AgGeSiP₃ (Cm, No. 8)
functional: DFT-r2SCAN
formation energy per atom: -0.08 eV/atom

La₆AlSb₂(10-10) slab (P-62m, No. 189), 14.7 Å thin film
functional: optB88-vdW
remark: doubtful: it includes the strain energy of another functional's geometry
surface energy: 0.87 J/m^2

BaPbI (R-3m, No. 166), two-dimensional crystal, 1-layer slab
functional: r2SCAN+D3(BJ)
mean nearest-neighbor separation: 3.320 Å
out-of-plane distance between the outermost atoms: 9.210 Å
unit-cell edge length a: 4.940 Å

Nb₂Mo₃(11-20) slab (R-3m, No. 166), 9.0 Å thin film
functional: DFT-HSE06
density of states within about 0.2 eV of the Fermi energy: 0.587 states/eV per atom

BiFeO₃ (R-3, No. 148), Sb_Bi center, 1-in-8 replacement
functional: DFT-r2SCAN
remark: doubtful: it includes the strain energy of another functional's geometry
ΔE_sub: -0.68 eV

Mg₂ScZn(110) slab (P4mm, No. 99), 17.8 Å thin film
functional: HSEsol
calculated E_g: 0.00 eV

Al2GeTe (I-42d)
functional: HISS
calculated largest E_g near the Fermi energy: 1.857 eV
calculated E_LUMO − E_HOMO: 1.857 eV

TlSe-type InGaTe2 (I4/mcm), Ni substituting for Ga, 1 in 8
functional: DFT-HSE06
remark: doubtful
total magnetization of the cell: 2.994 μB

L12 VIr₃, Li_V center, 1-in-8 replacement
functional: DFT-HSE06
ΔE_sub: 1.82 eV

Ni₆SbTe₂ (I4mm, No. 107), Se_Te center (8-fold site), 1-in-8 replacement
functional: DFT-HSE06
density of states within about 0.4 eV of the Fermi energy: 0.415 states/eV per atom

YPdAl (Pnma), (001) surface, 7.7 Å film
functional: DFT-r2SCAN
density of states within about 0.2 eV of the Fermi energy: 0.743 states/eV per atom

W₃GeSi₅ (Fmm2, No. 42), Ge_W× center (next to 3 Ge and 7 Si), 27 atoms per supercell, pure elements as reference
functional: DFT-HSE06
remark: doubtful: it includes the strain energy of another functional's geometry
defect formation enthalpy ΔH_f: 5.45 eV

Cd2OTe (I-42d), (110) surface, 8.2 Å film
functional: DFT-r2SCAN
surface energy: 0.45 J/m^2

YbB2 (P6/mmm), neutral He interstitial, 54-atom cell
functional: DFT-r2SCAN
remark: doubtful: the average over energy may be far from the value at the Fermi level itself, and can even change the other way
density of states within about 0.4 eV of the Fermi energy: 2.887 states/eV per atom

In₃GaNAs₃(010) slab (Cm, No. 8), 8.1 Å thin film
functional: PET-OMat-S (machine-learned potential)
surface energy: 0.36 J/m^2

CSi₇ (C2/m, No. 12)
functional: PET-OMat-S (machine-learned potential)
average volume per atom: 18.9 Å3/atom